Calculated properties

- amorphous indium gallium zinc oxide with an atomic ratio of In:Ga:Zn = 2:1:3, In atom (bonded to 6 O; 3.07 Å from the defect) at interstitial H (charge -1; as H on metal; nearest metals Zn at 1.6 Å, Zn at 1.7 Å, In at 2.9 Å, In at 3.1 Å and Zn at 3.3 Å): DFT (r2SCAN) (remark: such values missed their lab check, which had only other elements; a learned potential made the glass; usually not the lowest form at this charge) nuclear quadrupole interaction constant C_Q(¹¹⁵In) -85 MHz, asymmetry η_Q of the quadrupole coupling tensor 0.61
- amorphous indium gallium zinc oxide with an atomic ratio of In:Ga:Zn = 10:1:1, In atom (bonded to 5 O and 1 H; to 6 O without the defect; 2.01 Å from the defect) at an O vacancy holding one H (charge -1; as H on metal; the missing O was bonded to 3 In; nearest metals In at 2.1 Å, In at 2.2 Å, In at 2.4 Å, Ga at 2.9 Å and In at 3.5 Å): HSE06 on r2SCAN geometries (remark: such values missed their lab check, which had only other elements; a learned potential made the glass; it may ionize in a larger cell; metals trap two of the electrons, and in HSE06 such forms are almost never as stable as charge +1; includes a lasting rearrangement of the glass) nuclear quadrupole interaction constant C_Q(¹¹⁵In) 67 MHz
- amorphous In2O3, In atom (bonded to 4 O at 2.04 to 2.12 Å), defect-free, quenched sample 3: r2SCAN with semicore states (remark: such values missed their lab check, which had only other elements; a learned potential made the glass) nuclear quadrupole interaction constant C_Q(¹¹⁵In) 207 MHz
- InGaZnO4 in the amorphous phase, In atom (bonded to 5 O; to 6 O without the defect; 3.44 Å from the defect) at interstitial H (charge -1; as H on metal; nearest metals In at 1.8 Å, In at 1.8 Å, Ga at 2.7 Å, Ga at 3.1 Å and In at 3.2 Å): HSE06 on r2SCAN geometries (remark: such values missed their lab check, which had only other elements; a learned potential made the glass; usually not the lowest form at this charge) nuclear quadrupole interaction constant C_Q(¹¹⁵In) 148 MHz